Calculated properties

With Boltzmann equation in PBEsol, we obtain for ThCeO4 (R-3m, no. 166) (temperature: 300) a mean phonon contribution to the thermal conductivity κph (300 K, PBEsol) of 10.7 W/m-K.

With Boltzmann equation in PBEsol, we obtain for CuK2P (Cmcm, no. 63) (temperature: 300) a mean phonon contribution to the thermal conductivity κph (300 K, PBEsol) of 1.66 W/m-K.

Calculations on chalcopyrite CuBS2 (temperature: 300) with Boltzmann equation in PBEsol yield a mean phonon contribution to the thermal conductivity κph (300 K, PBEsol) of 12.5 W/m-K.

With Boltzmann equation in PBEsol, we obtain for chalcopyrite BeSiAs2 (temperature: 300) a mean phonon contribution to the thermal conductivity κph (300 K, PBEsol) of 115.2 W/m-K.